orthorhombic In1 Sb1 (Cmcm), at 4 gigapascals by DFT-r2SCAN => density of states within about 0.4 eV of the Fermi level 0.318 states/eV per atom
Ru3Co3Ni (I4mm) by DFT-r2SCAN (remark: doubtful) => energy of formation 0.16 eV/atom
monoclinic ordered Ba0.5Sr0.5Tl2O2 (P2/m) by rVV10 => lowest optical phonon at the zone centre (negative if imaginary) 33.59 cm⁻¹
ferruccite (NaBF4), uniaxially strained by +2.4% along [001] by DFT (LDA) => energy relative to the unstrained cell 1.695 meV/atom, uniaxial stress, positive in tension 1.787 GPa
In4ZrTe4 (P-1), -1% uniaxial strain along [001] by PET-OMAD-S+D3(BJ) (machine-learned potential) => volume 27.6 Å³/atom
cubic Fe1 In1 Ru1 Ta1 (F-43m) by N12 => bulk modulus 223 GPa
rhombohedral Cu3 In2 Sn3 (R-3m) by WC => energy of formation 0.25 eV/atom
triclinic C32H30O8S2 (P-1), at 0.5 gigapascals by HISS (remark: doubtful: the k-points may have missed a band edge, or a crossing of bands) => mean electron mass 3.61 m_e
tetragonal F5 Fe1 Rb2 (P4/mmm), uniaxially strained by -3% along [001] by DFT-r2SCAN (remark: doubtful: two programs disagree under PBEsol) => theoretical band gap 2.41 eV
tetragonal Fe3 Pt2 (I4/mmm) by WC => net moment 1.73 μB/atom
Pb4Cd2TeSSe4 (C2), +0.8% biaxial strain in the (100) plane by GW (G0W0@r2SCAN) => theoretical smallest direct gap 1.062 eV
tetragonal Co1 Hf4 Zr1 (P4/mmm), uniaxially strained by -1.2% along [001] by DFT-PBEsol => density of states within about 0.2 eV of the Fermi level 1.051 states/eV per atom, energy relative to the unstrained cell 0.672 meV/atom, uniaxial stress, positive in tension -1.086 GPa